Computed values

formula, system, functional, remark, result
p-OSG (SiCOH) with 2 CH3 per 3 Si (cell composition Si27C18O45H54), "reaction Si-O + H2O → Si-OH + H-O of one molecule with one Si-O bond, at one 1.63 Å bond picked as typical, with the attacked Si bonded to 3 O and 1 C, and the leaving O to 2 Si at an angle of 134° to the bond", rev-vdW-DF2 on r2SCAN+rVV10 geometries, "barely checked against measurements; the glass is a bond-switching model; probably about 0.2 eV too low, to judge by coupled cluster on molecules", relative TS energy ΔETS (w.r.t. the gas-phase reactant and guest-free glass) 1.31 eV; energy barrier relative to the most stable pre-reaction complex at the bond 1.66 eV
amorphous Si3N4 with 4.3 NH2 and 4.3 NH per nm², "reaction N-H* + Ru(EtCp)2 → N-Ru(EtCp)* + EtCpH (Ru(EtCp)2 = bis(ethylcyclopentadienyl)ruthenium) at a full inhibitor layer of methanesulfonic acid (bound by MeSO3H + NH2* → CH3SO3* + NH3; 3.4 per nm²), 1.16 nm² cell", optB88-vdW//r2SCAN+rVV10, not checked against measurements; a higher saddle may lie on the way; its edge-sharing tetrahedra may be unusually reactive; one patch of a glass that a learned potential made; the slab has a lower form, "transition-state energy relative to the separated reactants 3.38 eV; ETS − EIS, with the adsorbed state as initial state (IS) 4.37 eV; transition-state destabilization by the inhibitor (positive if raised), inhibited minus uninhibited surface at their respective best sites 2.08 eV"
bare (0001) face of ruthenium, "reaction Ru(tmm)(CO)3 → Ru(tmm)(CO)2* + CO* (Ru(tmm)(CO)3 = tricarbonyl(trimethylenemethane)ruthenium) at a full inhibitor layer of trichloro(propyl)silane (bound by Si(nPr)Cl3 → SiC3H7Cl* + 2 Cl*; 1.3 per nm²), less one molecule per cell,, 1.57 nm² cell", rev-vdW-DF2//r2SCAN+rVV10, "not checked against measurements; the inhibitors move aside, over an unknown barrier", "transition-state energy relative to the separated reactants -3.26 eV; transition-state destabilization by the inhibitor (positive if raised), inhibited minus uninhibited surface at their respective best sites 0.07 eV; energy of the adsorbed products relative to the separated reactants -3.43 eV"
amorphous HfO2 surface with an OH density of 6.7 nm⁻², "reaction O-[C3H9Si]* + Hf(NEtMe)4 → O-Hf(NEtMe)3* + [C3H9Si]NEtMe (Hf(NEtMe)4 = tetrakis(ethylmethylamido)hafnium) at a full inhibitor layer of (dimethylamino)trimethylsilane (bound by SiMe3(NMe2) + H* → SiC3H9* + C2H7N; 2.5 per nm²), less one molecule per cell,, 1.19 nm² cell", HSE06-D3(BJ)//r2SCAN+rVV10, not checked against measurements; one patch of a glass that a learned potential made; other bonds change too, transition-state energy relative to the separated reactants 0.10 eV; energy of the adsorbed products relative to the separated reactants -1.51 eV; overall energy change of reaction from isolated reactants to isolated products -0.83 eV
non-crystalline As2Se3, "reaction As-As + H2O → As-OH + H-As of one molecule with one As-As bond, lowest found in a search over such bonds", PBE0-D3(BJ) on r2SCAN+rVV10 geometries, "barely checked against measurements; a learned potential made the glass; probably about 0.2 eV too low, to judge by coupled cluster on molecules; a higher saddle may lie on the way", relative TS energy ΔETS (w.r.t. the gas-phase reactant and guest-free glass) 1.04 eV
amorphous SiO2 with 4.1 OH per nm², "reaction O-H* + ZrCl4 → O-ZrCl3* + HCl at a full inhibitor layer of (dimethylamino)trimethylsilane (bound by SiMe3(NMe2) + H* → SiC3H9* + C2H7N; 2.8 per nm²), 1.45 nm² cell", r2SCAN+rVV10, not checked against measurements; one patch of a glass that a learned potential made; the slab has a lower form, "transition-state energy relative to the separated reactants 0.63 eV; ETS − EIS, with the adsorbed state as initial state (IS) 1.19 eV; transition-state destabilization by the inhibitor (positive if raised), inhibited minus uninhibited surface at their respective best sites 1.33 eV; energy of the adsorbed products relative to the separated reactants 0.43 eV; overall energy change of reaction from isolated reactants to isolated products 0.21 eV"
non-crystalline ZrO2, "reaction Zr-O + NH3 → Zr-NH2 + H-O of one molecule with one Zr-O bond, at one 2.05 Å bond picked as typical, with the attacked Zr bonded to 7 O, and the leaving O to 3 Zr at angles of 98° and 140° to the bond", PBE0-D3(BJ) on r2SCAN+rVV10 geometries, "barely checked against measurements; a learned potential made the glass; other bonds change too; probably about 0.2 eV too low, to judge by coupled cluster on molecules; the search is unsure in glasses with a metal; the attacked bond doesn't fully break; includes a lasting rearrangement of the glass", relative TS energy ΔETS (w.r.t. the gas-phase reactant and guest-free glass) 2.37 eV
bare C54-TiSi2(001), "reaction [C5H4N]* + HfCl4 → Cl* + [C5H4N]HfCl3* at a full inhibitor layer of pyridine (bound by pyridine → C5H4N* + H*; 3.8 per nm²), less one molecule per cell,, 1.57 nm² cell", optB88-vdW//r2SCAN+rVV10, not checked against measurements; the slab has a lower form; the top may be a constrained point on the way into the layer, transition-state energy relative to the separated reactants -0.11 eV
phosphosilicate glass with one P to eight Si (modelled as Si32P4O74), "reaction P-O + HCl → P-Cl + H-O of one molecule with one P-O bond, mean over 3 typical bonds", rev-vdW-DF2 on r2SCAN+rVV10 geometries, "barely checked against measurements; the glass is a bond-switching model; probably about 0.2 eV too low, to judge by coupled cluster on molecules; at some sites a higher saddle may lie on the way", relative TS energy ΔETS (w.r.t. the gas-phase reactant and guest-free glass) 2.04 eV; energy barrier relative to the most stable pre-reaction complex at the bond 2.46 eV
amorphous TiO2 surface with an OH density of 4.1 nm⁻², "reaction [C4H9S]* + Ru(tmm)(CO)3 → [C4H9S]Ru(tmm)(CO)2* + CO (Ru(tmm)(CO)3 = tricarbonyl(trimethylenemethane)ruthenium) at a full inhibitor layer of butanethiol (bound by BuSH + OH* → C4H9S* + H2O; 2.7 per nm²), 1.46 nm² cell", r2SCAN+rVV10, "not checked against measurements; from a constrained structure, not a true saddle; one patch of a glass that a learned potential made", "transition-state energy relative to the separated reactants 0.67 eV; ETS − EIS, with the adsorbed state as initial state (IS) 1.43 eV"
pristine (100) surface of TiN, "reaction RuCp2 → C10H9Ru* + H* (by C-H scission, on the surface's metal atoms; RuCp2 = bis(cyclopentadienyl)ruthenium) at a full inhibitor layer of butanal (bound by butanal → C4H7O* + ½ H2; 5.6 per nm²), 1.78 nm² cell", rev-vdW-DF2//r2SCAN+rVV10, "not checked against measurements; from a constrained structure, not a true saddle", "transition-state energy relative to the separated reactants 5.29 eV; transition-state destabilization by the inhibitor (positive if raised), inhibited minus uninhibited surface at their respective best sites 4.45 eV"
bare W(110), "reaction Hf(NMe2)4 → C8H23HfN4* + H* (by C-H scission; Hf(NMe2)4 = tetrakis(dimethylamido)hafnium) at a full inhibitor layer of pyridine (bound by pyridine → C5H4N* + ½ H2; 4.7 per nm²), less one molecule per cell,, 1.48 nm² cell", rev-vdW-DF2//r2SCAN+rVV10, "not checked against measurements; the inhibitors move aside, over an unknown barrier", "transition-state energy relative to the separated reactants 0.58 eV; ETS − EIS, with the adsorbed state as initial state (IS) 1.49 eV; transition-state destabilization by the inhibitor (positive if raised), inhibited minus uninhibited surface at their respective best sites 3.62 eV; energy of the adsorbed products relative to the separated reactants 0.33 eV"